Computed values

hydroxylated m-HfO₂(-111) surface with terminal OH, bridging OH and H₂O coverages of 2.3, 2.3 and 2.3 nm⁻², F atom (bonded to Hf of the surface; accepting 2 H bonds from O) of reacted HF (split into F (on Hf) and H (on O)), areal coverage of 0.76 per square nanometer | HSE06 ΔSCF on r2SCAN+rVV10 geometries (remark: its lab check passed, but had no case like this; other products may be lower) | F 1s core ionization energy (relative to the vacuum level of the surface with no adsorbate, calibrated using one experimental peak): 689.36 eV